| Compound | Symmetry | Case | Method | Remark | Result |
|---|---|---|---|---|---|
| Zr2GaN | R3m | neutral vacancy on the N sublattice, 28-atom supercell | r2SCAN-L | - | density of states within about 0.4 eV of the Fermi energy 0.539 states/eV per atom |
| Nb3SBr7 | P3m1 | 2D sheet, 2L | optB88-vdW | doubtful | conduction band minimum below the vacuum level 6.03 eV |
| HfTiZr6Pd4 | I4mm | - | HSE06 | - | density of states within about 0.4 eV of the Fermi energy 0.572 states/eV per atom; Hill shear modulus 53.90 GPa; VRH-averaged elastic modulus E 142.4 GPa; highest Γ-point phonon frequency of the simulation cell 248.5 cm^-1; ν (Hill average) 0.321; longitudinal sound speed in the polycrystalline material 4.896 km s⁻¹ |
| GaSiO3 | P-31m | - | LDA | - | m_e* 0.40 m_0 |
| SrMg2Cu2Sn2 | R-3m | (10-11) surface, 11.5 Å slab | r2SCAN | - | WF 4.16 eV |
| Sn2TeS6 | P-31m | 2D sheet, 4L | rVV10 | - | IP 6.19 eV |
| Hf5Ru4Co | P4/mmm | (101) surface, 9.4 Å slab | PBEsol | - | WF 3.70 eV |
| ordered Sn0.25Ge0.75 | R-3 | (11-20) surface, 10.3 Å slab | r2SCAN | - | nearest-neighbor distance averaged over all atoms 2.543 Å; film thickness measured between the outermost atomic centers 9.607 Å; shortest interatomic contact 2.465 Å |